learned potential, on a structure that it relaxed and DFT didn't predicts that the (111) face of In4GeSe4 (Pa-3) has an adsorption energy of O by a learned potential, on a structure that it relaxed and DFT didn't of 1.79 eV, an adsorption energy of S by a learned potential, on a structure that it relaxed and DFT didn't of 0.48 eV and an adsorption energy of O less that of S by a learned potential, on a structure that it relaxed and DFT didn't of 1.311 eV.

learned potential, on a structure that it relaxed and DFT didn't predicts that the (010) face of Nb4GaB (Cmcm) (slab: large) has an adsorption energy of O by a learned potential, on a structure that it relaxed and DFT didn't of -2.446 eV.

learned potential, on a structure that it relaxed and DFT didn't predicts that the (112) face of Mn2Ni5Ge (P4/mmm) has an adsorption energy of O by a learned potential, on a structure that it relaxed and DFT didn't of -0.13 eV.

learned potential, on a structure that it relaxed and DFT didn't predicts that the (110) face of HfAu2Zn (Fm-3m) has an adsorption energy of O by a learned potential, on a structure that it relaxed and DFT didn't of -1.60 eV.

learned potential, on a structure that it relaxed and DFT didn't gives the (100) face of PdSiSe3 (C2/m) (slab: large) an adsorption energy of O by a learned potential, on a structure that it relaxed and DFT didn't of 0.59 eV, an adsorption energy of CO by a learned potential, on a structure that it relaxed and DFT didn't of -0.16 eV and an adsorption energy of O less that of CO by a learned potential, on a structure that it relaxed and DFT didn't of 0.74 eV.

learned potential, on a structure that it relaxed and DFT didn't predicts that the (210) surface of MnFeGa (Pnma) (slab: large) has an adsorption energy of O by a learned potential, on a structure that it relaxed and DFT didn't of -0.602 eV.

learned potential, on a structure that it relaxed and DFT didn't predicts that the (111) face of Mn2Co21B6 (Fm-3m) (slab: large) has an adsorption energy of O by a learned potential, on a structure that it relaxed and DFT didn't of -0.76 eV.

learned potential, on a structure that it relaxed and DFT didn't predicts that the (10-10) face of Ta2GeC (P6_3/mmc) (slab: large) has an adsorption energy of O by a learned potential, on a structure that it relaxed and DFT didn't of -0.699 eV.

learned potential, on a structure that it relaxed and DFT didn't gives the (101) face of FeCo4Al (C2/m) (slab: large) an adsorption energy of O by a learned potential, on a structure that it relaxed and DFT didn't of -0.81 eV.

learned potential, on a structure that it relaxed and DFT didn't predicts that the (111) surface of beta-WB (Cmcm) has an adsorption energy of O by a learned potential, on a structure that it relaxed and DFT didn't of -0.693 eV.

learned potential, on a structure that it relaxed and DFT didn't predicts that the (10-14) face of TaNbC2 (R-3m) has an adsorption energy of O by a learned potential, on a structure that it relaxed and DFT didn't of -0.01 eV, an adsorption energy of OH by a learned potential, on a structure that it relaxed and DFT didn't of -0.69 eV and an adsorption energy of O less that of OH by a learned potential, on a structure that it relaxed and DFT didn't of 0.68 eV.

learned potential, on a structure that it relaxed and DFT didn't predicts that the (0001) face of MnCo5 (P-62m) (slab: large) has an adsorption energy of O by a learned potential, on a structure that it relaxed and DFT didn't of -0.488 eV.

learned potential, on a structure that it relaxed and DFT didn't predicts that the (010) surface of Mn5Fe5Si6 (Amm2) (slab: large) has an adsorption energy of O by a learned potential, on a structure that it relaxed and DFT didn't of -0.40 eV.